DFT results

r2SCAN run on Hf2ZrCN2 [P-3m1], V_Zr⁰ defect, simulation box of 24 atoms finished: mean outward NN displacement Δr around the defect = 0.097 Å, max. displacement of host atoms = 0.098 Å